Bi3SbTe6 (space group R-3m), interstitial Ar atom (Ar_i), ordered alloy, elemental reference states for all atomic chemical potentials by r²SCAN+rVV10 with HSE06 band edges (remark: a lower state may be missing; not converged with the cell's size; not checked against measurements) -> formation energy with Fermi level in mid gap 1.86 eV, most stable charge with Fermi level in mid gap 0.00 e
MgZn7Se8 (space group F-43m), Pb on Mg's site, an ordered alloy, with the pure elements as reservoirs by rev-vdW-DF2 with HSE06 band edges (remark: not checked against measurements) -> formation energy with Fermi level in mid gap 3.08 eV, most stable charge with Fermi level in mid gap 0.00 e
MgZnSe2 (space group P-4m2), vanadium (V, which isn't a vacancy) on Zn's site, an ordered alloy, with the pure elements as reservoirs by rev-vdW-DF2 with HSE06 band edges (remark: not checked against measurements) -> formation energy with Fermi level in mid gap 1.03 eV, most stable charge with Fermi level in mid gap 1 e
SnZn2O4 (space group P4_122), Ta-on-Zn substitution (Ta_Zn), at the 4a Wyckoff position, CN = 6 (O), d_avg = 2.13 Å, Δμi = 0 for all exchanged species, referenced to the pure elements by rev-vdW-DF2 with HSE06 band edges (remark: a lower state may be missing; an unsure finite-size correction; not checked against measurements) -> formation energy with Fermi level in mid gap -4.76 eV, most stable charge with Fermi level in mid gap 3 e